Calculated properties

- K2Te3 (Pnma), Br on Te's site, site 4c at 0.24 0.25 0.79, in the growth that favours it most: r2SCAN+rVV10 with HSE06 band edges defect formation energy ΔHD,q (q = +1, EF = EV) 0.44 eV, defect formation energy ΔHD,q (q = -1, EF = EV) 1.76 eV
- MgZnS2 (P-4m2), interstitial S, in the growth that favours it most: r2SCAN with HSE06 band edges defect formation energy ΔHD,q (q = +4, EF = EV) 1.45 eV, defect formation energy ΔHD,q (q = +3, EF = EV) 1.34 eV, defect formation energy ΔHD,q (q = +2, EF = EV) 1.01 eV, defect formation energy ΔHD,q (q = +1, EF = EV) 0.87 eV, defect formation energy ΔHD,q (q = 0, EF = EV) 1.35 eV, defect formation energy ΔHD,q (q = -1, EF = EV) 4.78 eV
- anorpiment (As2S3) (P-1), F on S's site, site 2i at 0.31 0.78 0.62, in the growth that favours it most: r2SCAN+rVV10 with HSE06 band edges defect formation energy ΔHD,q (q = +1, EF = EV) 0.28 eV, defect formation energy ΔHD,q (q = 0, EF = EV) 1.21 eV, defect formation energy ΔHD,q (q = -1, EF = EV) 2.43 eV
- wurtzite-stannite CdCu2SiS4, P(Si), in the growth regime where the defect forms most readily: r2SCAN with HSE06 band edges (remark: further charges may be stable) defect formation energy ΔHD,q (q = +1, EF = EV) -0.21 eV, defect formation energy ΔHD,q (q = 0, EF = EV) 1.52 eV, defect formation energy ΔHD,q (q = -1, EF = EV) 3.17 eV